Compound, System, Method, Remark, Core-level Ga 2p binding-energy shift (relative to its element's mean in the defect-free film) [eV]
Ga₂O₃ with an amorphous structure, "Ga atom (with a share of the trapped electrons; neighbours O at 1.93, 1.99, 2.00 and 2.01 Å; nearest metal Ga at 2.54 Å; 2.54 Å from the defect) at interstitial H (charge -1; as a hydroxyl; nearest metals Ga at 2.4 Å, Ga at 2.5 Å, Ga at 2.7 Å, Ga at 2.7 Å and Ga at 2.8 Å)", r2SCAN ΔSCF, "not checked against measurements; a learned potential made the glass; metals trap two of the electrons; without the cell's charged background, about 0.2 eV higher per unit of positive charge", -0.50
amorphous Ga-Zn-O with Ga:Zn = 1:1, "Ga atom (with a share of the trapped electrons; neighbours O at 1.84, 1.97 and 2.02 Å; nearest metal Zn at 2.33 Å; 2.67 Å from the defect) at interstitial H (charge -1; as a hydroxyl; nearest metals Zn at 2.4 Å, Zn at 2.4 Å, Zn at 2.5 Å, Zn at 2.6 Å and Ga at 2.7 Å)", LAK ΔSCF on r2SCAN geometries, "not checked against measurements; a learned potential made the glass; metals trap two of the electrons; includes a lasting rearrangement of the glass; without the cell's charged background, about 0.2 eV higher per unit of positive charge", -0.82
amorphous Ga-Zn oxide (Ga:Zn = 5:1), "Ga atom (neighbours O at 1.81, 1.82, 1.83 and 1.89 Å; nearest metal Ga at 3.14 Å; 2.42 Å from the defect) at interstitial H (charge +1; as a hydroxyl; nearest metals Ga at 2.4 Å, Ga at 2.4 Å, Ga at 2.8 Å, Ga at 3.0 Å and Ga at 3.1 Å)", LAK ΔSCF on r2SCAN geometries, "not checked against measurements; a learned potential made the glass; without the cell's charged background, about 0.2 eV higher per unit of positive charge", 0.20
amorphous Ga-Zn oxide (Ga:Zn = 2:1), "Ga atom (neighbours O at 1.83, 1.87 and 1.92 Å; H at 1.65 Å; nearest metal Ga at 3.09 Å; 1.62 Å from the defect) at an O vacancy holding one H (charge -1; as H on metal; the missing O was bonded to 2 Ga and 2 Zn; nearest metals Ga at 1.6 Å, Ga at 2.1 Å, Zn at 2.4 Å, Zn at 3.3 Å and Zn at 3.4 Å)", HSE06 ΔSCF on r2SCAN geometries, "not checked against measurements; a learned potential made the glass; metals trap two of the electrons; includes a lasting rearrangement of the glass; without the cell's charged background, about 0.2 eV higher per unit of positive charge", -0.04